Calculated properties

| crystal | symmetry | method | remark | result |
|---|---|---|---|---|
| C3H3IN2O3 | P2_1/m, No. 11 | r2SCAN+D3(BJ) | doubtful: two programs disagree under rVV10 | b lattice parameter 6.500 Å |
| Hg8SeTe7 | Fmm2 | r2SCAN meta-GGA | doubtful | b lattice parameter 18.47 Å; lattice parameter c 13.06 Å |
| Ag4Au2Pt | Cmmm, No. 65 | GGA-PBEsol | doubtful | b lattice parameter 19.96 Å |
| Ga2CuLiSe2S2 | C2, No. 5 | HSE06 hybrid DFT | doubtful: two programs disagree under PBEsol | b lattice parameter 10.74 Å; average nearest-neighbor distance at the 4-coordinate Ga site 2.355 Å |